First-principles data

compound & system & theory & remark & result \\
\hline
amorphous HfO2 with a surface F density of 6.7 nm⁻² & reaction Ru(dmbd)(CO)3 → Ru(dmbd)(CO)2* + CO (Ru(dmbd)(CO)3 = tricarbonyl(2,3-dimethylbutadiene)ruthenium), supercell area 1.19 nm², p_gas = 10 Pa & transition-state theory on HSE06-D3(BJ)//r2SCAN+rVV10 & r2SCAN+rVV10 missed its lab check on sticking probabilities; one patch of a glass that a learned potential made; the slab has a lower form & Arrhenius activation energy of the reaction from the adsorbed state (250 °C) 1.37 eV; log10 of the rate constant of the reaction from the adsorbed state in s⁻¹ (250 °C) 0.0; log10 of the reverse rate constant in s⁻¹ (250 °C) 8.8; log10 of the reaction probability per collision (250 °C) -7.9 \\
clean TiN(100) & reaction GaMe3 → GaMe2* + Me* (GaMe3 = trimethylgallium) at a full inhibitor layer of aniline (bound by aniline → C6H6N* + ½ H2; 4.5 per nm²), supercell area 1.78 nm², p_gas = 10 Pa & transition-state theory on optB88-vdW//r2SCAN+rVV10 & not checked against measurements; from a constrained structure, not a true saddle; the product can fall back, so it assumes a further step that takes 1 s; with estimated vibrations & log10 of the net rate per site in s⁻¹, ignoring competing reactions (150 °C) -30.7; log10 of the net rate per site in s⁻¹, ignoring competing reactions (250 °C) -27.7; log10 of the net rate per site in s⁻¹, ignoring competing reactions (350 °C) -25.7 \\
Ru(0001) (clean surface) & reaction [C2H5S]* + Ru(tmm)(CO)3 → [C2H5S]Ru(tmm)(CO)2* + CO (Ru(tmm)(CO)3 = tricarbonyl(trimethylenemethane)ruthenium) at a full inhibitor layer of diethyl sulfide (bound by Et2S → C2H5S* + C2H5*; 2.5 per nm²), 1.57 nm² of surface per supercell & optB88-vdW//r2SCAN+rVV10 & not checked against measurements; an unconfirmed saddle & transition-state energy (relative to the separated reactants) 0.40 eV; activation barrier (from the adsorbed state) 1.23 eV \\
Cu(111) (clean surface) & reaction [C6H6N]* + AlCl3 → Cl* + [C6H6N]AlCl2 at a full inhibitor layer of aniline (bound by aniline → C6H6N* + ½ H2; 5.4 per nm²), less one molecule per cell,, 1.48 nm² of surface per supercell & r2SCAN+rVV10 & not checked against measurements & reaction energy (from the separated reactants to the separated products) -0.27 eV \\
a-SiO2 (4.1 OH/nm²) & reaction [C7H5O2]* + HfCl4 → Cl* + [C7H5O2]HfCl3 at a full inhibitor layer of benzoic acid (bound by PhCOOH + OH* → C7H5O2* + H2O; 3.4 per nm²), supercell area 1.45 nm², p_gas = 10 Pa & transition-state theory on HSE06-D3(BJ)//r2SCAN+rVV10 & not checked against measurements; one patch of a glass that a learned potential made; the slab has a lower form; with estimated vibrations & Arrhenius activation energy of desorption of the gaseous product (250 °C) 0.88 eV; log10 of the rate constant of desorption of the gaseous product in s⁻¹ (250 °C) 11.1 \\
bare W(110) & (cyclopentadienyl)tris(dimethylamido)zirconium adsorbed on a full inhibitor layer of butanethiol (bound by BuSH → C4H9S* + ½ H2; 6.1 per nm²), 1.48 nm² cell & rev-vdW-DF2//r2SCAN+rVV10 & not checked against measurements & molecular adsorption energy (negative if bound) -0.45 eV \\